Computed values

r²SCAN gives Ge on Ru's site in amorphous Ru50Ta50 (mean over sites) (remark: not checked against measurements; a learned potential made the glass; only 1 site gave a value; sites were chosen for an easy hop of the host's atom) a binding energy to a neighbouring Ru vacancy (positive if they attract) of 0.22 eV and a barrier to hop into a neighbouring Ru vacancy of 1.06 eV.

RPBE on r²SCAN geometries predicts that Cu on Ru's site in amorphous Ru70Ta30 (mean over sites) (remark: not checked against measurements; a learned potential made the glass; sites were chosen for an easy hop of the host's atom) has a binding energy to a neighbouring Ru vacancy (positive if they attract) of 0.11 eV and a barrier to hop into a neighbouring Ru vacancy of 0.25 eV.